PBEsol gives the (100) surface of FeSO4 (Pmn21) (8.9 Å film) (remark: not the ground state; doubtful: the result may have an error that comes from the set-up or the analysis) a largest spin moment on one atom of 3.447 μB. r2SCAN gives arsenic replacing oxygen (AsO) (4-fold site) in rhombohedral KSbP$_{2}$O$_{8}$ (R$\bar{3}$) (1 in 32) a substitution energy of 6.05 eV. HSE06 predicts that TlSbTeO6 (P312) has a formation energy of -1.11 eV/atom. LDA gives an ultrathin sheet of ZrSnTeS$_{3}$ a density of states within about 0.4 eV of the Fermi level of 0.183 states/eV per atom. r2SCAN+D4 gives a neutral arsenic interstitial ($\mathrm{As_{i}}$) in monoclinic GaAl$_{3}$As$_{4}$ (Cm) (32-atom cell) a net spin moment of the cell of 1 μB and a largest spin moment on one atom of 0.316 μB. r2SCAN predicts that tetragonal SrCuPtGe$_{2}$(100) (I$\bar{4}$m2) (10.7 Å film) has a work function of 3.81 eV. LDA predicts that a substitutional germanium atom (GeFe) in alpha-iron (1 in 32) has a density of states within about 0.4 eV of the Fermi level of 0.996 states/eV per atom, a spin polarisation near the Fermi level of 24.52 %, a net spin moment of the cell of 63.48 μB and a largest spin moment on one atom of 2.107 μB. OFR2 gives Fe substituting for Ni in VNiP (P-62m) (1 in 9) (remark: doubtful: it includes the strain energy of another functional's geometry) a substitution energy of 0.11 eV. HSE06+D3(BJ) predicts that an ultrathin sheet of rhombohedral germanium phosphide (GeP) (R$\bar{3}$m) (1 layer) has an electron affinity of 4.19 eV. r2SCAN predicts that Ti substituting for Sc (5-fold site) in Sc5Te3 (P63/mcm) (1 in 20) has a lattice constant a of 8.521 Å, a lattice constant c of 5.769 Å, a mean distance from the doped site to its 5 nearest neighbours of 2.879 Å and a change in volume per atom of -0.813 %. DSH gives As substituting for S (next to 4 Zn) in MgZn2S3 (P31m) (1 in 18) (remark: doubtful: the k-mesh, or the interpolation on it, may be too coarse) a calculated widest gap near the Fermi level of 2.392 eV. LDA gives monoclinic NaSO$_{2}$Br(010) (P2$_{1}$/m) (5.5 Å film) an ionization potential of 6.59 eV. PET-OMat-S (machine-learned potential) predicts that trigonal BaMgAg$_{2}$In$_{2}$ (P$\bar{3}$m1) has a shear modulus (Hill average) of 14.61 GPa, a Young's modulus (Hill average) of 39.03 GPa, an elastic constant C11 of 72.37 GPa, an elastic constant C12 of 46.04 GPa, an elastic constant C13 of 19.39 GPa and an elastic constant C33 of 55.23 GPa. EAM (force field) gives tetragonal Ta$_{8}$Mo (I4/mmm) a volume of 17.7 Å³/atom. vdW-DF2 predicts that the neutral lithium vacancy (VLi) in tetragonal LiCuAl$_{2}$Se$_{4}$ (I$\bar{4}$2m) (32-atom cell) (remark: doubtful) has a net spin moment of the cell of 0.330 μB and a largest spin moment on one atom of 0.056 μB. HSE06 predicts that monoclinic NbPd(100) (C2/m) (18.1 Å film) (remark: doubtful: it includes the strain energy of another functional's geometry) has a surface energy of 1.95 J/m2. HISS predicts that the neutral silicon vacancy (VSi) (8-fold site) in hexagonal Zr$_{5}$Si$_{4}$ (P6$_{3}$/mcm) (36-atom cell) has a density of states within about 0.4 eV of the Fermi level of 0.388 states/eV per atom. r2SCAN+SOC gives palladium replacing platinum (PdPt) (5-fold site) in orthorhombic LaPt$_{2}$Ga (Pnma) (1 in 16) (remark: doubtful: it includes the strain energy of another functional's geometry) a substitution energy of 0.36 eV. PET-OMat-S (machine-learned potential) gives tin replacing antimony (SnSb) in hexagonal Ti$_{2}$PSb (P6$_{3}$/mmc) (1 in 8) a substitution energy of 0.54 eV. PBEsol gives a neutral Sn vacancy (next to 4 S) in ZrSnSe2S2 (P-4) (24-atom cell, from the pure elements) a formation energy of 2.09 eV. SevenNet-0 (machine-learned potential) predicts that hexagonal RbCaCO$_{3}$F (P$\bar{6}$m2) has a formation energy of -2.45 eV/atom. GAM predicts that tellurium replacing bromine (TeBr) (next to 2 Be) in orthorhombic CsBeBr$_{3}$ (Cmc2$_{1}$) (1 in 18) (remark: doubtful: it includes the strain energy of another functional's geometry) has a substitution energy of 2.38 eV. LDA predicts that neutral sulfur on the molybdenum site (SMo) (next to 5 S and 1 Se) in monoclinic Mo$_{5}$S$_{6}$Se$_{4}$ (Cm) (30-atom cell, from the pure elements) (remark: doubtful: it includes the strain energy of another functional's geometry) has a formation energy of 5.28 eV. MACE-MPA-0 (machine-learned potential) predicts that orthorhombic Ca$_{2}$MgO$_{3}$(100) (Immm) (9.7 Å film) has a surface energy of 1.49 J/m2. LDA gives bromine replacing sulfur (BrS) in monoclinic Na$_{2}$Al$_{2}$SSe$_{3}$ (C2) (1 in 6) (remark: doubtful: it includes the strain energy of another functional's geometry) a substitution energy of 1.77 eV. r2SCAN predicts that Li substituting for Fe in AgFe2GaTe4 (I-42m) (1 in 8) has a lattice constant a of 6.186 Å, a lattice constant c of 12.28 Å, a mean distance from the doped site to its 4 nearest neighbours of 2.700 Å and a change in volume per atom of 0.313 %. PET-OMat-S (machine-learned potential) gives monoclinic Nb$_{2}$TaMo$_{3}$W$_{3}$ (Cm) a volume of 16.6 Å³/atom. optB86b-vdW gives indium replacing mercury (InHg) in rhombohedral MnHgTe$_{2}$ (R$\bar{3}$m) (1 in 7) (remark: doubtful: it includes the strain energy of another functional's geometry) a substitution energy of -0.15 eV. AM05 predicts that a (11-20) film of Ca2Mg2Cu (about 8 Å thick (on the ordered crystal's own axes)) has a work function of 2.41 eV. WC gives Sn substituting for Al in AgAlS2 (P3m1) (1 in 9) (remark: doubtful: it includes the strain energy of another functional's geometry) a substitution energy of 2.41 eV. SevenNet-l3i5 (machine-learned potential) predicts that monoclinic Ag$_{3}$Au$_{5}$Sn$_{8}$ (C2/m) has a bulk modulus of 65 GPa. r2SCAN+rVV10 gives selenium replacing sulfur (SeS) in cubic Ag$_{4}$TeO$_{4}$S (P2$_{1}$3) (1 in 4) a substitution energy of 3.33 eV.